DFT results

| compound | case | theory | remark | distance of closest approach (at 1 eV) [Å] | distance of closest approach (at 3 eV) [Å] | distance of closest approach (at 10 eV) [Å] | distance of closest approach (at 30 eV) [Å] | distance of closest approach (at 100 eV) [Å] | distance of closest approach (at 300 eV) [Å] |
|---|---|---|---|---|---|---|---|---|---|
| single gas-phase pair of neutral Co and Xe atoms | lowest electronic state found, head-on collision, vs. center-of-mass energy | scalar-relativistic PBE0 | not checked against measurements | 2.258 | 1.955 | 1.646 | 1.386 | 1.101 | 0.869 |